{"compound": "clean AlN(101̄0) surface", "system": "etch step *AlCl + Cl2(g) → *AlCl-Cl + Cl (on 1 Al), where Cl is shared with Al (Cl2 splitting its Cl-Cl bond; once the site has reacted with 1 Cl2), computational cell spanning 0.93 nm² in the surface plane", "method": "r2SCAN+rVV10", "remark": "not checked against measurements; the product is barely a minimum", "reaction energy ΔE_r (product relative to isolated reactants) [eV]": -3.19}
{"compound": "bromellite (beryllium monoxide)", "system": "Si_O", "method": "DD-RSH-CAM", "remark": "this charge state isn't settled", "displacement of Si from the lattice site in charge state +6 [Å]": 1.59}
{"compound": "gaseous In(acac)3", "system": "name: tris(acetylacetonato)indium", "method": "G0W0@ωB97X-D3(BJ)//ωB97X-D3(BJ)", "remark": "not checked against measurements", "binding energy of the occupied level numbered 2 from the HOMO, degenerate sets counted once [eV]": 9.4, "binding energy of the occupied level numbered 3 from the HOMO, degenerate sets counted once [eV]": 9.8, "binding energy of the occupied level numbered 4 from the HOMO, degenerate sets counted once [eV]": 10.7, "binding energy of the occupied level numbered 5 from the HOMO, degenerate sets counted once [eV]": 11.3, "binding energy of the occupied level numbered 6 from the HOMO, degenerate sets counted once [eV]": 12.1, "binding energy of the occupied level numbered 7 from the HOMO, degenerate sets counted once [eV]": 12.7}
{"compound": "bilayer of HfSSe (S-Hf-Se from the bottom) midway between AbC AbC and AbC BcA stacking", "system": "site order: bottom to top, uppercase = anion", "method": "HSE06-D3(BJ) on r2SCAN+rVV10 geometries", "remark": "not checked against measurements", "ΔV (top vacuum − bottom vacuum) [mV]": -85.1}
{"compound": "dissociation of adsorbed H₂O into OH* and H* on Rh(211) bearing 1.7 hexafluoroacetylacetonate per nm²", "system": "1.78 nm² cell, hfac: hexafluoroacetylacetonate", "method": "optB88-vdW//rev-vdW-DF2", "remark": "the same calculation in rev-vdW-DF2 missed its lab check on clean surfaces' barriers; the layer has a lower arrangement that the search missed; counts from the reactant's rearranged layer; the search may have missed a lower arrangement of the layer; the clean surface's cell may differ in width", "transition-state energy relative to that on the clean surface, both referenced to the gas phase [eV]": 0.00}
{"compound": "polar Pca2_1 Hf₀.₅Zr₀.₅O₂(001) slab between the (110) faces of two tungsten electrodes shorted together", "system": "8 cation layers thick, ordered alloy under -2% biaxial strain, bcc W strained to match the film, abrupt interfaces, single domain, polarization relative to cubic fluorite", "method": "RPBE on r2SCAN+rVV10 geometries", "remark": "not checked against measurements", "through-thickness electric field in the film (positive along P, negative against it) [MV/cm]": 2.1}
{"compound": "unfunctionalized (0001) face of hexagonal La₂O₃", "system": "C atom (in C2H5S; bonded to 3 H and C) of reacted EtSH (split into C2H5S (on La) and H (on O)), areal coverage of 0.83 per square nanometer", "method": "HSE06 ΔSCF on r2SCAN+rVV10 geometries", "remark": "not checked against measurements; other products may be lower; a little less sure, as it converged slowly", "C 1s core-level shift (CLS) with respect to carbon bonded to 3 H and one C in the free ethanethiol molecule [eV]": -1.40}
{"compound": "bond-breaking step (CH₃)₃CNH₂* → CH₃C(CH₂)(CH₃)NH₂* + hydrogen adatom on ruthenium (0001) with a preadsorbed NH density of 7.9 nm⁻²", "system": "1.02 nm² of surface per periodic cell", "method": "harmonic transition-state theory on optB88-vdW//rev-vdW-DF2", "remark": "the same calculation in rev-vdW-DF2 missed its lab check on clean surfaces' barriers; the layer rearranges into a higher form than its reference, and a lower one may exist; may be too fast, as any rise to the separated fragments isn't counted", "log10 of the rate constant of the forward reaction in s⁻¹ at 200 °C": 3.9, "log10 of the rate constant of the forward reaction in s⁻¹ at 300 °C": 5.4, "log10 of the rate constant of the forward reaction in s⁻¹ at 400 °C": 6.5}
{"compound": "β-Si₃N₄(0001) with NH₂ at 6.0 × 10¹⁴ cm⁻² and NH at 6.0 × 10¹⁴ cm⁻²", "system": "reaction N-H* + Zr(MeCp)2Me(OMe) → N-Zr(MeCp)2(OMe)* + CH4 (first ligand exchange), calculated in a cell of 1.50 square nanometers", "method": "transition-state theory on HSE06-D3(BJ)//r2SCAN+rVV10", "remark": "r2SCAN+rVV10 missed its lab check on barriers", "log10 of the first-order rate constant in s⁻¹ for barrier crossing from the adsorbed state at 100 °C": -7.8, "log10 of the first-order rate constant in s⁻¹ for barrier crossing from the adsorbed state at 200 °C": -3.5, "log10 of the first-order rate constant in s⁻¹ for barrier crossing from the adsorbed state at 300 °C": -0.7, "log10 of the first-order rate constant in s⁻¹ for barrier crossing from the adsorbed state at 400 °C": 1.2}
{"compound": "BiSbTe₃", "space_group": "P2/m, No. 10", "system": "Ti_Bi, ordered phase of the alloy", "method": "DD-RSH-CAM", "Ti–Te nearest-neighbour bond length for charge 0 [Å]": 2.86, "displacement of Ti from the lattice site in charge state 0 [Å]": 0.25, "Ti–Te nearest-neighbour bond length for charge -1 [Å]": 2.94, "displacement of Ti from the lattice site in charge state -1 [Å]": 0.19}
{"compound": "the reaction ZrF* + H* → Zr* + HF* on Si-terminated ZrSi2(021) (axes c < a < b)", "method": "r2SCAN+rVV10//rev-vdW-DF2", "remark": "the same calculation in rev-vdW-DF2 missed its lab check; the saddle is only one stage's, and another may be higher; DFT didn't follow the whole path", "ΔE‡ from the separately adsorbed reactants [eV]": 2.76}
{"compound": "amorphous Ru24Ta36C40", "system": "melt-quenched", "method": "PBEsol", "remark": "some light atoms bonded to each other; one sample is partly crystalline; a learned potential made the glass", "N(E_F) [states/(eV atom)]": 0.45}
{"compound": "surface step CHCHCHCHCH* + O* → CHCHCCHCH* + OH* on the (100) face of iridium", "method": "harmonic transition-state theory on RPBE//rev-vdW-DF2", "remark": "a lower path, on which other bonds change too, may exist", "log10 of the forward rate coefficient in s⁻¹ per surface site at 200 °C, for unit coverages of the reactants": -2.5, "log10 of the forward rate coefficient in s⁻¹ per surface site at 300 °C, for unit coverages of the reactants": 0.2, "log10 of the forward rate coefficient in s⁻¹ per surface site at 400 °C, for unit coverages of the reactants": 2.1, "log10(k_rev/s⁻¹) at 300 °C, per site at unit coverages": -7.2}
{"compound": "4H-carborundum", "space_group": "P6₃mc, No. 186", "system": "(Be_Si–Cl_C) defect complex, 4H polytype, charge 0, spin 1/2, on the hexagonal site of C and the quasi-cubic site of Si, about C1 symmetry, nucleus: Cl with 3 Si at 2.21 to 2.50 Å and 1 Be at 2.23 Å, part of the defect, 2.5 Å from the atom with the most spin", "method": "r2SCAN on HSE06 geometries", "net spin within the atom's Voronoi cell [electrons]": 0.019}
{"compound": "V at an Ta site in a-Ta₅₀Si₂₀N₃₀", "system": "mean across local environments, one per site", "method": "r2SCAN", "remark": "not checked against measurements; a learned potential made the glass", "substitutional formation energy referenced to bulk V and bulk Ta [eV]": 0.06}
{"compound": "β-Ga2O3", "space_group": "C2/m", "system": "Fe on Ga's site next to Li on Ga's site, charge -2, spin 5/2, on the Ga site with 6 O at a mean 2.00 Å and the Ga site with 6 O at a mean 2.00 Å, about C1 symmetry, nucleus: O with 2 Ga at 1.82 to 1.84 Å and 1 Fe at 1.99 Å, 1.99 Å from the atom with the most spin", "method": "HSE06", "smallest-magnitude principal value of the ¹⁷O hyperfine tensor [MHz]": -12.6, "principal component of A(¹⁷O) with the second-largest magnitude [MHz]": -14.6, "¹⁷O A-tensor eigenvalue of largest magnitude [MHz]": -19.4, "core contribution to the ¹⁷O Fermi contact term [MHz]": 2.17}
{"compound": "rutile titanium(IV) oxide", "system": "Pᵢ", "method": "DD-RSH-CAM", "remark": "a lower state may be missing; an unsure finite-size correction; this method missed its lab check", "charge-state transition level (5+/4+) under the CBM [eV]": 0.32}
{"compound": "alpha-aluminium oxide", "space_group": "R3̄c, No. 167", "system": "Niᵢ, total spin moment of 2 μB in the +2 charge state and 1 μB in the +1 charge state", "method": "HISS", "remark": "this method missed its lab check", "charge-state transition level (2+/+) referenced to the VBM [eV]": 5.09, "charge-state transition level (2+/+) under the CBM [eV]": 4.35}
{"compound": "interstitial oxygen near the interface between amorphous Al₂O₃ and the underlying amorphous In₃GaZn₂O₈", "system": "2.2 Å into the amorphous Al2O3 from interface 1, bonded to 1 Al + 1 In + 1 O at charge +2, bonded to 2 Al + 1 In at charge -2, Fermi level at the VBM of amorphous In3GaZn2O8, against O2 molecules", "method": "HSE06", "remark": "one site in one model; the defect moves or rebonds away from this site; its depth differs with its charge; not checked against measurements", "formation energy (q = -2) [eV]": 5.30}
{"compound": "the reaction Mo(N(CH3)2)4* → Mo(N(CH3)2)3* + N(CH3)2* on Si-terminated tetragonal MoSi2(112) precovered with 1.2 N(CH3)2 per nm²", "system": "1.65 nm² cell", "method": "RPBE//rev-vdW-DF2", "remark": "this method puts whole depositions too far uphill", "surface reaction energy ΔE, each adsorbate in its own cell [eV]": -2.73}
{"compound": "zinc-blende CdTe", "space_group": "F-43m", "system": "Ag on Cd's site, net spin 1 μB at charge 0 and 0 μB at charge -1", "method": "r2SCAN", "remark": "depends on the cell's size", "generalized coordinate change ΔQ, charge states 0/-1 [amu^½ Å]": 1.59, "maximum atomic displacement between charge states 0 and -1 [Å]": 0.04}
{"compound": "tetragonal rutile tin(IV) oxide", "system": "v_Sn, total spin moment of 1 μB in the -3 charge state and 0 μB in the -4 charge state", "method": "DD-r2SCAN", "remark": "an unsure charge correction; such values missed their lab check", "vertical photoionization energy for electron emission from charge state -4 [eV]": 2.11, "E_em for hole capture at q = -4 (vertical, if radiative) [eV]": 1.88}
{"compound": "In2O3 (Ia-3) with Pb on 6.25% of the In sites (1.9×10²¹ cm⁻³)", "system": "periodic array of neutral dopants, site beside 6 O, at the undoped r2SCAN lattice, site symmetry 2, no spin-orbit coupling", "method": "HSE06 on r2SCAN geometries", "remark": "not checked against measurements; another form is close in energy, and other methods may prefer it; unreliable, as the coarse k-mesh may polarize the carriers falsely; its carriers are neither clearly free nor bound", "E_v(minority spin) − E_v(majority spin) [eV]": 0.054}
{"compound": "gas-phase abstraction Pt(MeCp)(CH3)3 + Br → Pt(cyclo[C(CH2)CHCHCHCH])(CH3)3 + HBr", "method": "transition-state theory with Eckart tunneling on ωB97M-V//ωB97X-D3(BJ)", "remark": "not checked against measurements", "log10 k at 100 °C (high-pressure limit, k in cm³ molecule⁻¹ s⁻¹)": -15.8, "log10 k at 200 °C (high-pressure limit, k in cm³ molecule⁻¹ s⁻¹)": -15.1, "log10 k at 300 °C (high-pressure limit, k in cm³ molecule⁻¹ s⁻¹)": -14.6, "log10 k at 400 °C (high-pressure limit, k in cm³ molecule⁻¹ s⁻¹)": -14.2}
{"compound": "zinc-blende ZnS(110) with 1 H₂S per top Zn (⅓ dissociated into SH and H)", "system": "surface Zn atom (bonded to 3 S, and to Cl of the adsorbate; 2.1 Å below the adsorbate-free surface's top heavy atom) beside reacted HfCl4 (turned into Cl4H2HfS (with H2S from the slab, on S and Zn)), areal coverage of 0.82 per square nanometer", "method": "PBEsol ΔSCF on r2SCAN+rVV10 geometries", "remark": "its lab check passed, but had no case like this; the surface is metastable, as it has a lower form; its calibration, in a metal, may not carry over; other products may be lower", "Zn 2p3/2 binding energy (referenced to the vacuum level of the adsorbate-free surface, calibrated to one measured line) [eV]": 1026.50}
{"compound": "substitutional Cl on one Se site with an adjacent Se vacancy on the opposite side of free-standing monolayer 2H-MoSe₂", "method": "HSE06", "remark": "a lower bound, as the guest's own compounds aren't counted; not checked against measurements", "neutral defect formation energy (Mo-rich, Cl from Cl₂ gas) [eV]": 0.84, "neutral defect formation energy (Se-rich, Cl from Cl₂ gas) [eV]": 3.15}
{"compound": "baddeleyite (zirconium oxide)", "system": "Mn_Zr, charge 0, spin 3/2, about C1 symmetry, nucleus: Zr with 7 O at 2.06 to 2.28 Å, 3.3 Å from the atom with the most spin", "method": "PBEsol on HSE06 geometries", "remark": "hardly checked against measurements for such a metal; the isotropic part lacks core polarization", "b(⁹¹Zr) (axial hf coupling, A∥ = a + 2b) [MHz]": -0.54}
{"compound": "an O vacancy near the interface of amorphous Al2O3 on monolayer WSe2", "system": "1.7 Å into the amorphous Al2O3 from interface 1", "method": "HSE06+D3(BJ)", "remark": "one site in one model; a lower structure may be missing; this method missed its lab check", "thermodynamic charge transition level ε(+2/0) relative to the valence band maximum of monolayer WSe₂ [eV]": 0.14}
{"compound": "zinc monoselenide", "system": "Fe_Zn, total spin moment of 5 μB in the +1 charge state and 4 μB in the 0 charge state", "experimental value": "ZnSe (F-43m): defect level above the valence band 1.25 eV (for Fe, donor (0/+), substitutional on cation site), defect level above the valence band 1.1 eV (for Fe, donor (0/+), substitutional on cation site)", "method": "DD-r2SCAN", "charge-state transition level (+/0) referenced to the VBM [eV]": 0.58, "charge-state transition level (+/0) under the CBM [eV]": 2.23}
{"compound": "H-saturated Si(100)-2×1 (two H per dimer, one on each Si)", "system": "band of the twist of CH2 bonded to C and N (3 modes per cell) at the reacting site after the step Si-H* + Hf(NEtMe)4 → Si-Hf(NEtMe)3* + HNEtMe, cell covering 1.2 square nanometres", "method": "r2SCAN+rVV10", "remark": "not checked against measurements; the product may have lower forms", "integrated IR absorption intensity per cell, polarised along the surface normal [km/mol]": 2.6}
{"compound": "aqueous cleavage of the Sn-O bond of Sn(OH)3-OZn(OH)(H2O)2 (a cluster model of an oxide of In, Ga, Zn or Sn, such as IGZO or ITO) by H2O2 (keeping its O-O bond)", "system": "1 M etchant, 3 more waters treated explicitly, bond from the metal to the incoming group forms first", "method": "ωB97M-V/SMD//B3LYP-D4", "remark": "this method missed its lab check; includes the metal's uptake of water; the metal may hold too few waters; forms with a further bridge, which can be much lower, were left out", "G_rel of the reactant complex (RC) at 25 °C, with the infinitely separated reactants set to zero [kJ mol⁻¹]": -103.0, "relative Gibbs energy of TS1 (Sn-O formation, 25 °C, separated reactants taken as zero) [kJ mol⁻¹]": -60.6, "ΔG for forming the first intermediate, with the bond unbroken and a new non-water ligand on the metal, from the separate reactants at 25 °C [kJ mol⁻¹]": -83.8, "free energy at 25 °C of the second activated complex (2 hydrogen transfers) relative to the sum of the individual reactant free energies [kJ mol⁻¹]": -68.6, "second-intermediate free energy referenced to the free reactants (bond not yet broken, entering group other than water bonded to the metal, 25 °C) [kJ mol⁻¹]": -103.1, "Gibbs free energy change from the isolated reactants to transition state 3 (tin–oxygen bond scission) at 25 °C [kJ mol⁻¹]": -51.8}
{"compound": "Cl on O's site in amorphous In-Ga-Zn oxide (In:Ga:Zn = 3:2:1)", "system": "at an O site originally bonded to Ga at 1.82 Å, Zn at 1.88 Å, In at 2.14 Å", "method": "HISS", "remark": "a learned potential made the glass; not checked against measurements; one site in one model", "Fermi level, counted upwards from the conduction band minimum, at which the ion takes two electrons and parts into a neutral O vacancy and a distant ion (charge +1) [eV]": 0.35}